Computed values

With BEEF-vdW, we obtain for the (11-20) surface of AuBa2O2I (R-3m) (10.8 Å slab) a VBM depth below vacuum of 4.21 eV. Calculations on a sheet of Y2GeCl2 (P-3m1) (1-layer slab) with mBEEF yield a VBM depth below vacuum of 4.54 eV. Calculations on the (001) surface of ScYN2 (I41/amd) (7.0 Å slab) with HISS yield a VBM depth below vacuum of 4.05 eV. Calculations on the (100) surface of K4H3F (I4/mmm) (11.0 Å slab) with hybrid DFT (HSE06) yield a VBM depth below vacuum of 4.47 eV.